DFT results

Zr3O in R-3c, on the lattice of Zr3N | HSE | theoretical band gap: 0.00 eV
ordered Ba<sub>0.5</sub>Sr<sub>0.5</sub>SeO<sub>3</sub> in R-3 | DFT-LDA | hole conductivity effective mass (directional harmonic mean): 2.157 mₑ
Sc<sub>4</sub>AsSe<sub>3</sub> in Cmmm, +3% biaxial strain in (001), no Poisson relaxation | GGA-PBEsol | lowest optical phonon frequency at Γ (imaginary shown as negative): 81.30 1/cm
CsGaPH in P3m1 | DFT-LDA | hole conductivity effective mass (directional harmonic mean): 0.401 mₑ | Voigt–Reuss–Hill shear modulus: 26.59 GPa | Hill-averaged Young's modulus: 66.11 GPa | second-order elastic constant C<sub>11</sub>: 97.72 GPa | second-order elastic constant C<sub>12</sub>: 26.27 GPa
BaYSe2F in P4/mmm, -3% biaxial strain in the (001) plane, other dimensions held | r²SCAN (remark: without LO-TO splitting) | highest optical phonon frequency at Γ: 434 1/cm
FeLiF<sub>4</sub> in Cmmm | r²SCAN | magnetization M: 0.00 μ_B/atom
ZnLa3O in Pm-3m | vdW-DF2 | volume per atom: 27.3 Å³/atom
Nb<sub>2</sub>TiBaO<sub>8</sub> in P-3m1, uniaxially strained by -3% along [11-20] | r²SCAN | cell length a: 5.801 Å | length of lattice vector c: 7.089 Å | density: 4.108 g/cm3 | average nearest-neighbor distance: 1.918 Å | shortest Ti–X distance (X in the first shell): 1.935 Å | longest Ti bond length in the first coordination shell: 1.949 Å
WRuCoPd in Pmmm | GGA-PBEsol | lowest optical phonon frequency at Γ (imaginary shown as negative): 63.91 1/cm
tetragonal scheelite VBiO<sub>4</sub> in I4<sub>1</sub>/a | HSE | theoretical E<sub>g</sub> (direct): 3.371 eV
Cs2AsBr5 in I4mm | GGA-PBEsol | ⟨ε<sub>∞</sub>⟩: 3.535 | isotropically averaged refractive index n(λ → ∞): 1.880 | birefringence Δn (n<sub>e</sub> − n<sub>o</sub>): -0.180
SrCdSi in P63/mmc | GGA-PBEsol | K<sub>0</sub>: 47 GPa
AuY<sub>2</sub>Ge in Amm2, in the Y<sub>2</sub>PdGe lattice | PET-OMat-S (machine-learned potential) (remark: without LO-TO splitting) | highest optical phonon frequency at Γ: 193 1/cm
Zn<sub>4</sub>Mg<sub>3</sub>S<sub>5</sub>Se<sub>2</sub> in R3m, sheared by +2.4% between the [0001] and [11-20] axes | GGA-PBEsol | strain energy: 0.628 meV/atom | shear stress: 0.387 GPa
RhRuFeGe in F-43m | HSE | theoretical band gap: 0.00 eV
Ti2CoAl3 in R-3m | HSE | lowest optical phonon frequency at Γ (imaginary shown as negative): 113.7 1/cm
RhIrMo<sub>2</sub> in P4/mmm, +2.4% (001) biaxial strain | r²SCAN | cell length a: 3.970 Å | length of lattice vector c: 3.821 Å | density: 13.43 g/cm3 | average nearest-neighbor distance: 2.755 Å | shortest Mo–X distance (X in the first shell): 2.755 Å | longest Mo bond length in the first coordination shell: 2.807 Å
Au<sub>2</sub>Pt<sub>4</sub>MnMgN<sub>2</sub> in I4/mmm | HSE (remark: not the ground state) | D(E) averaged from about 0.2 eV below to about 0.2 eV above E<sub>F</sub>: 0.231 states/eV per atom | spin polarisation of the electronic states near the Fermi level: -2.77 % | largest local magnetic moment (spin contribution): 3.584 μB
wurtzite CdS in P63mc | HISS+SOC | lowest optical phonon frequency at Γ (imaginary shown as negative): 47.30 1/cm
MnCoZn4 in P4/mmm, -2% uniaxial strain along [100] | DFT-LDA | magnetization M: 0.44 μ_B/atom
CaTlSbBr2Cl4 in C2, +1.5% uniaxial strain along [001] | revTPSS | theoretical band gap: 3.04 eV
PdMoGe in P-62m | MACE-MPA-0 (machine-learned potential) (remark: doubtful: it relaxed to a cell whose proportions differ from the given one's by over 8%) | volume per atom: 14.9 Å³/atom
RuNb<sub>3</sub> in Fm-3m, at 15 GPa | r²SCAN | lowest optical phonon frequency at Γ (imaginary shown as negative): 219.4 1/cm
Bi<sub>2</sub>Sr<sub>3</sub>Se<sub>6</sub> in R-3m | r2SCAN+D3(BJ) | volume per atom: 29.7 Å³/atom
VInO<sub>4</sub> in Cmcm, +1.5% biaxial strain in (100), no Poisson relaxation | HSE | theoretical E<sub>g</sub> (direct): 4.685 eV
ordered BCl<sub>0.5</sub>Br<sub>2.5</sub> in Pm, at 2 GPa | HSE06+D3 (remark: without LO-TO splitting) | highest optical phonon frequency at Γ: 921 1/cm
AlGa2NAs2 in Imm2, +0.75% uniaxial strain along [100] | DFT-LDA | theoretical band gap: 0.00 eV
IrAgNiCo in Pmm2 | MS-B86bl | formation energy per atom: 0.32 eV atom⁻¹
ordered Mg<sub>0.2</sub>Hg<sub>0.8</sub>Se<sub>0.2</sub>Te<sub>0.8</sub> in Imm2 | PET-OMAD-S (machine-learned potential) | formation energy per atom: -0.31 eV atom⁻¹
VTi in Imma | HSE (remark: doubtful: the cell's symmetry or starting geometry may have kept it from a lower structure) | D(E) averaged from about 0.2 eV below to about 0.2 eV above E<sub>F</sub>: 0.821 states/eV per atom | Fermi velocity averaged over the Fermi surface: 3.291 10⁵ m/s
Ir<sub>2</sub>BaO<sub>6</sub> in P-31m | r²SCAN | D(E) averaged from about 0.4 eV below to about 0.4 eV above E<sub>F</sub>: 0.518 states/eV per atom
CaAs<sub>2</sub>O<sub>6</sub> in C2/m | r²SCAN | transverse sound velocity v<sub>t</sub> of the polycrystalline aggregate: 2.677 km s⁻¹ | Debye characteristic temperature from elastic data: 358.6 K